First-principles data

## hcp Cd
PBEsol results
density of states within about 0.2 eV of the Fermi level: 0.220 states/eV per atom
mean Fermi velocity: 14.26 10⁵ m/s